With r2SCAN+rVV10, we obtain for a single Sb adatom on bare CoSi2(111), ending in a Si-Co-Si trilayer a shortest interatomic distance to Si at the equilibrium adsorption site (lowest in energy) of 2.75 Å, a h$_{ad}$ at the global-minimum site (zero at the clean surface's outermost atom) of 1.45 Å, a Bader charge in the most favourable adsorption site of 0.30 e and an adatom spin moment magnitude (Hirshfeld) at the preferred adsorption site of 0.00 μ_B.